1. Si (space group Fd-3m), brittle cleavage along a (111) sheet of Sb solutes occupying Si lattice sites, 1.95 Sb per nm² or 1 per 4 primitive cells of the plane, neutral cell, cut between atomic planes 2.36 Å apart: r²SCAN (remark: on a k-mesh that may miss the band edges) computed band-gap energy at an unrelaxed cleavage opening of 0.25 Å 0.00 eV, computed band-gap energy at an unrelaxed cleavage opening of 0.45 Å 0.00 eV, computed band-gap energy at an unrelaxed cleavage opening of 0.54 Å 0.00 eV, computed band-gap energy at an unrelaxed cleavage opening of 0.65 Å 0.00 eV, computed band-gap energy at an unrelaxed cleavage opening of 0.9 Å 0.00 eV, computed band-gap energy at an unrelaxed cleavage opening of 1.4 Å 0.00 eV